Compound & Space group & Theory & Result \\
\hline
Cd$_3$Al$_2$GaBi$_3$Te$_3$ & #8 & HISS & hole mass (harmonic mean over directions) 0.070 m_e; energy of mixing from CdAlBiTe and CdGaBiTe in the R3m structure 1.269 meV/atom \\
LaInZnTeSe2 & Pm & HSE06 & hole mass (harmonic mean over directions) 0.504 m_e; shear modulus (Hill average) 12.14 GPa; Young's modulus (Hill average) 29.90 GPa; energy of mixing from LaInZnTe3 and LaInZnSe3 in the P21/m structure -0.738 meV/atom; Poisson's ratio (Hill average) 0.231; longitudinal speed of sound in a polycrystal 2.607 km/s \\